Calculated properties

Q: What does DFT (r2SCAN) give for the (110) surface of Ba3LaO4 (Pmn21) (11.5 Å film)?
A: The surface energy γ is 0.25 J m-2.

Q: What does DFT (r2SCAN) give for the (10$\bar{1}$0) Ga$_{6}$LaCa$_{2}$ surface (P6/mmm, No. 191) (12.7 Å thick)?
A: The surface energy γ is 1.25 J m-2.

Q: What does mBEEF give for the (010) ordered AlP$_{0.6}$As$_{0.4}$ surface (Cm, No. 8) (3.9 Å thick) (remark: doubtful: it includes the strain energy of another functional's geometry)?
A: The surface energy γ is 0.72 J m-2.

Task: estimate the EAM (force field) result for the (100) NiPt$_{2}$Fe$_{3}$ surface (C2/m, No. 12) (19.2 Å thick).
Answer: surface energy γ 2.56 J m-2